Calculated properties

Within transition-state theory on r²SCAN+rVV10, the reaction Si-H* + AlCl3 → Si-AlCl2* + HCl (ligand exchange on a hydrogen-ended surface) on H/Si(111) at a coverage of one H on each first-layer Si (in-plane supercell area of 1.15 nm²) (remark: not checked against measurements) is found to have a decadic logarithm of the rate of passage over the barrier (s⁻¹ per empty site) starting from gas at 1 Torr and 100 °C of -10.4, a decadic logarithm of the rate of passage over the barrier (s⁻¹ per empty site) starting from gas at 1 Torr and 200 °C of -7.8, a decadic logarithm of the rate of passage over the barrier (s⁻¹ per empty site) starting from gas at 1 Torr and 300 °C of -6.1, a decadic logarithm of the rate of passage over the barrier (s⁻¹ per empty site) starting from gas at 1 Torr and 400 °C of -4.8, a decadic logarithm of the unimolecular rate constant (s⁻¹) for reaction of the adsorbed complex at 100 °C of -7.2 and a decadic logarithm of the unimolecular rate constant (s⁻¹) for reaction of the adsorbed complex at 200 °C of -3.0. Within transition-state theory on r²SCAN+rVV10, the ligand transfer F* + GeCl4 → Cl* + GeFCl3, which hands Cl to a top Si atom (originally bonded to 3 O and 1 F) on α-cristobalite SiO₂(101) with 4.9 F atoms per nm² (surface area of 1.63 nm² per cell) (remark: this method missed its lab check on barriers) is found to have a log10 of the rate in s⁻¹ at which a free site reacts over the barrier with the gas at 1 Torr, 150 °C of -19.9, a log10 of the rate in s⁻¹ at which a free site reacts over the barrier with the gas at 1 Torr, 250 °C of -16.0, a log10 of the rate in s⁻¹ at which a free site reacts over the barrier with the gas at 1 Torr, 350 °C of -13.2, a common logarithm of the elementary-step rate constant in s⁻¹ at 150 °C, referenced to the adsorbed state of -12.7, a common logarithm of the elementary-step rate constant in s⁻¹ at 250 °C, referenced to the adsorbed state of -8.1 and a common logarithm of the elementary-step rate constant in s⁻¹ at 350 °C, referenced to the adsorbed state of -4.9.